{"compound": "rock-salt NiO", "system": "+0.8% biaxial strain parallel to (110)", "method": "GGA-PBEsol", "remark": "not the ground state", "net magnetic moment [μB per atom]": 0.81}
{"compound": "Ga4InN5", "space_group": "R-3m, #166", "system": "+1% biaxial strain parallel to (0001)", "method": "GFN1-xTB (tight binding)", "volume [Å³ per atom]": 11.8}
{"compound": "ZrTi2MoSi8", "space_group": "C222, #21", "system": "[001] axis strained by -3.6%, remaining dimensions unchanged", "method": "GGA-PBE", "density of states within about 0.4 eV of the Fermi level [states/eV per atom]": 0.351, "energy relative to the unstrained cell [meV/atom]": 22.26, "uniaxial stress, positive in tension [GPa]": -13.56}
{"compound": "NbTaV2Si4", "space_group": "Pmmm", "system": "at 16 GPa", "method": "GGA-PBEsol", "lattice constant a [Å]": 3.271, "lattice constant b [Å]": 4.264, "lattice constant c [Å]": 7.483, "density [g/cm³]": 7.767, "mean distance to the nearest neighbour [Å]": 2.463, "shortest distance from V to its first shell of neighbours [Å]": 2.438}
{"compound": "Li4Br3Cl", "space_group": "Pm-3m, #221", "method": "PET-OMat-S+D3(BJ) (machine-learned potential)", "volume [Å³ per atom]": 18.6}
{"compound": "HgAsSe2", "space_group": "R-3m, #166", "method": "r²SCAN", "volume [Å³ per atom]": 23.1}
{"compound": "FePtNi6", "space_group": "P4/mmm", "system": "+2.4% shear strain between [110] and [001]", "method": "GGA-PBEsol", "computed band gap [eV]": 0.00}
{"compound": "HfF2Br2", "space_group": "Cmmm, #65", "method": "LDA", "computed smallest direct gap [eV]": 2.245}
{"compound": "Ta4Ru2N3", "space_group": "C2/m, #12", "method": "MACE-MPA-0 (machine-learned potential)", "volume [Å³ per atom]": 12.7}
{"compound": "WMoSSe3", "space_group": "P3m1, #156", "system": "+3% equibiaxial strain in (0001), other strain components zero", "method": "PBE+D3(BJ)", "remark": "doubtful: the gap is so narrow that the bands may be inverted", "mean electron effective mass [electron masses]": 0.66}
{"compound": "hcp Mg", "system": "-1.2% biaxial strain parallel to (11-20)", "method": "LDA", "density of states within about 0.2 eV of the Fermi level [states/eV per atom]": 0.384, "mean Fermi velocity [10⁵ m/s]": 10.25}
{"compound": "RbLuF4", "space_group": "R-3m, #166", "method": "r²SCAN", "remark": "doubtful: it includes the strain energy of another functional's geometry", "formation energy [eV per atom]": -3.89}